First-principles data

1. triclinic C2H5CdN3O5S (No. 2): r2SCAN+rVV10 electron effective mass at 17° from the normal to the ac plane 7.5 m_0, conduction-band effective mass at 19° from the c axis 12 m_0, electron effective mass at 13° from the a axis 35 m_0